Task: estimate the r2SCAN+D4 result for AlGa4NP4 (R3m) (-3% biaxial strain in the (0001) plane).
Answer: computed E_gap 0.37 eV

Task: estimate the HSE06 result for CdHg3Zn3Te7 (R3m) (-2.4% biaxial strain in the (0001) plane).
Answer: computed E_gap 0.72 eV

Q: What does PBEsol give for rhombohedral Hf3ZrO8 (#166) (pressure: 15 GPa)?
A: The computed E_gap is 3.67 eV.

Q: What does r2SCAN give for wurtzite manganese sulfide (pressure: 4.5 GPa) (remark: not the ground state)?
A: The computed E_gap is 0.30 eV.

Q: What does HSE06 give for hexagonal CaMnPH (#186) (fixed CaCdPH cell) (remark: doubtful)?
A: The computed E_gap is 1.04 eV.

Q: What does PBEsol+SOC give for hexagonal plutonium trichloride (#194) (remark: doubtful)?
A: The computed E_gap is 0.00 eV.

Task: estimate the optB88-vdW result for triclinic C20H16Br4FeS8Se8 (#2) (under biaxial strain of -2.4% in the (010) plane).
Answer: computed E_gap 0.00 eV

Task: estimate the vdW-DF-cx result for L12 Pt3Sn (#221) (-2% [111] uniaxial strain).
Answer: computed E_gap 0.00 eV

Task: estimate the HSE06 result for ZnSiP2 (Pna21) (+1.5% uniaxial strain along [100]).
Answer: computed E_gap 2.30 eV
When unstrained ZnSiP2 (chalcopyrite, I-42d) is measured, the band gap is 2.1 eV.

Task: estimate the vdW-DF-cx result for Hf3Ti2S5Se5 (Cm) (-3% biaxial strain in the (010) plane).
Answer: computed E_gap 0.00 eV

Task: estimate the HISS result for monoclinic C4H8N2S2 (#15).
Answer: computed E_gap 5.51 eV

Q: What does mBEEF give for Ag2YGaGeO6 (C2)?
A: The computed E_gap is 1.67 eV.

Q: What does HISS give for monoclinic Mo4SnSTe9 (#8)?
A: The computed E_gap is 0.00 eV.

Task: estimate the BEEF-vdW result for rhombohedral CeZnPO (#166).
Answer: computed E_gap 0.00 eV

Task: estimate the DD-PBE0 result for triclinic Ge8H26Al2N4 (#2).
Answer: computed E_gap 6.11 eV

Task: estimate the r2SCAN50 result for orthorhombic silver zinc tin sulfide (#40).
Answer: computed E_gap 3.63 eV